Simulation summary

CsCNSe(100) surface in Pnma, 8.1 Å thick layer by r2SCAN => ionization energy 5.52 eV
HfTaNb in I4mm by HISS => calculated energy band gap 0.00 eV
Mg4RhNi(100) surface in I422, 9.3 Å thick layer by r2SCAN => surface energy 1.47 J m⁻²
CsRbGd2Se4 in P2/m by PBEsol => magnetization M 1.75 μB/atom
MgRuCoSi(110) surface in F-43m, 6.2 Å thick layer by r2SCAN => D(E) averaged from about 0.2 eV below to about 0.2 eV above EF 0.787 states/eV per atom
TaMo2CN2(11-20) surface in P-6m2, 7.2 Å thick layer by PBEsol => D(E) averaged from about 0.2 eV below to about 0.2 eV above EF 0.493 states/eV per atom
Ba2ScZrO6 in Fm-3m, C on the O site, on 1 of 18 sublattice sites by r2SCAN => unit-cell parameter a 8.465 Å, mean distance between the dopant and its 2 nearest neighbours 1.302 Å, volumetric strain based on volume per atom 2.402 %
Ca2Ta25C27 in Immm, pair in the close arrangement by r2SCAN => D(E) averaged from about 0.4 eV below to about 0.4 eV above EF 0.283 states/eV per atom
CdZn2S3 in R3m, (11-20) surface, 3.9 Å film by BLYP (remark: doubtful: it includes the strain energy of another functional's geometry) => surface energy 0.27 J m⁻²
Ti4InN2Se in Amm2 by PBEsol => D(E) averaged from about 0.4 eV below to about 0.4 eV above EF 0.520 states/eV per atom
FeAsSe in P21/c, (010) surface, 5.8 Å film by HLE16 => ionization energy 5.95 eV
MnFeIrAl in R3m, Cu on the Ir site, on 1 of 8 sublattice sites by HISS (remark: doubtful: the cells may be in different spin or electronic states, so their differences needn't come from the stated change) => D(E) averaged from about 0.4 eV below to about 0.4 eV above EF 0.246 states/eV per atom, spin polarization P close to the Fermi level -21.49 %, total spin moment ms of the cell 12.65 μB, maximum local spin moment 4.161 μB
hcp Au in P63/mmc by BEEF-vdW => D(E) averaged from about 0.4 eV below to about 0.4 eV above EF 0.307 states/eV per atom
Ag12InAl3 in P4/mmm, neutral Ag monovacancy (site 2 of 5), 32-atom simulation cell by PBEsol (remark: doubtful) => D(E) averaged from about 0.4 eV below to about 0.4 eV above EF 0.331 states/eV per atom
Zr4Ir3PtGa2Al2 in Imm2 by PET-OMAD-S (machine-learned potential) => highest Γ-point phonon frequency of the simulation cell 358.2 cm-1
KNaC2 in Pnma by PET-OMAD-S (machine-learned potential) => bulk modulus B 27 GPa
Ti2Se3 in P21/m by AM05 (remark: doubtful: the average over energy may be far from the value at the Fermi level itself, and can even change the other way) => D(E) averaged from about 0.4 eV below to about 0.4 eV above EF 0.714 states/eV per atom
ScGaO3 in P63/mmc by PBEsol => heat of formation -2.54 eV/atom
stannite Cu2ZnSnSe4, Au on the Cu site, on 1 of 8 sublattice sites by M06-SX => calculated occupied-unoccupied gap 0.758 eV
BiSb5Se2Te7 in P3m1 by r²SCAN+D3(BJ) => unit-cell parameter a 4.242 Å, unit-cell parameter c 30.56 Å
Zr4C2SbAs in P-6m2 by r2SCAN => D(E) averaged from about 0.4 eV below to about 0.4 eV above EF 0.441 states/eV per atom
Pb4SnSe2Te3 in Fmm2 by r2SCAN => unit-cell parameter c 31.98 Å
Ge9Si5 in Cm, P on the Ge site (site 2 of 9), on 1 of 27 sublattice sites by LDA => calculated occupied-unoccupied gap 0.000 eV
Ti3CuAl2 in P2/m, neutral Al monovacancy (site 2 of 3), 24-atom simulation cell by r2SCAN => avg. 1NN radial relaxation around the defect (+ outward, − inward) 0.000 Å, largest atomic shift in the host crystal 0.143 Å
Nb2Ti3C5 in R-3m, Ge on the C site (site 2 of 3), on 1 of 20 sublattice sites by HSE06 => D(E) averaged from about 0.4 eV below to about 0.4 eV above EF 0.252 states/eV per atom
In4Al3Sb7 in Cm, neutral Al monovacancy (site 1 of 3), 42-atom supercell, elemental reference states by LDA (remark: doubtful: it includes the strain energy of another functional's geometry) => defect formation enthalpy ΔHf 2.45 eV
YB6 in Pm-3m, Ru on the Y site, on 1 of 8 sublattice sites by TM => D(E) averaged from about 0.4 eV below to about 0.4 eV above EF 0.119 states/eV per atom
HfZrSe3Te in C2/m, sheet, 3-layer slab by r²SCAN+D3(BJ) (remark: doubtful: the cells may differ in a second way, such as a distortion that only some of them made, so their differences needn't come from the stated change) => calculated Eg^dir 0.280 eV
KP(100) surface in P212121, 15.0 Å thick layer by HISS (remark: doubtful: the gap is so narrow that the bands may be crossed or inverted) => calculated energy band gap 0.03 eV
stannite Cu2ZnSnS4, Ru on the Zn site, on 1 of 5 sublattice sites by LDA (remark: doubtful: it includes the strain energy of another functional's geometry) => substitution energy 2.50 eV
Au5Cu6Zn in Immm, Hg on the Au site (site 2 of 3), on 1 of 15 sublattice sites by LDA => D(E) averaged from about 0.4 eV below to about 0.4 eV above EF 0.281 states/eV per atom
Sb4STe5 in Cm, sheet, 3-layer slab by rVV10 (remark: doubtful: the gap is so narrow that the bands may be crossed or inverted) => calculated Eg^dir 0.111 eV